Formula, Symmetry, Case, Functional, Calculated bandgap [eV], observed
orpiment (As2S3), -, -, HSE06+D3(BJ), 2.75, band gap 2.5 eV (monoclinic)
In3AlP3As, P3m1, -, HSE06, 1.41, -
PuTe, Pm-3m, -, BLYP, 0.00, -
RbCdCl2Br, P4/mmm, -, TASK, 2.94, -
ordered Ba0.25Sr0.75O2, Fmmm, "ε_[001] = -1%, uniaxial", GW (G0W0@r2SCAN), 5.04, -
C2H8Cl2N4Se2Zn, P-1, -, DD-RSH-CAM, 6.39, -
TiCr2AlC2, P63/mmc, shear strain of +1.12% between the [11-20] and [0001] directions, HSE06, 0.00, -
Co7Cu, Fm-3m, -, PBEsol, 0.00, -
PbZrO3, R-3c, fixed CaZrO3 cell, r2SCANh, 4.03, -
CaCd5Se6, C2/m, fixed CaMg5Se6 cell, HSE06, 1.12, -
Al4B3P3As4, R3m, -, SCAN, 0.79, -
GdHgAsO, P4/nmm, -, LDA, 0.18, -
Ag2CuAu9, C2/m, -, HSE06, 0.00, -
Ag2CdSnSe2Te2, C2, -, HSE06, 0.78, -
Ni2SiSe4, Fd-3m, -, optPBE-vdW, 0.00, -
C6H6O7, P212121, under an applied pressure of 2 GPa, HSE06+D3(BJ), 6.18, -
massicot (PbO), -, -, HSE06, 2.95, "band gap 2.7 eV (orthorhombic, indirect)"
WHfS4, P-6m2, -, HSE12s, 0.00, -
C8H14O6Se2, P-1, on the lattice of C8H14O6S2, LDA, 4.25, -
Rb2SiH6, Fm-3m, -, DD-r2SCANH, 4.61, -
NbCo3NiAg, R3m, -, HSE06, 0.00, -
K3NiO2, P42/mnm, -, PBEsol, 0.00, -
LaSiTe3, P-31m, -, HSE06+D3, 1.58, -
Cs2CuBrCl6, I4/mmm, shear strain of +4.5% between the [001] and [100] directions, CAM-B3LYP, 4.18, -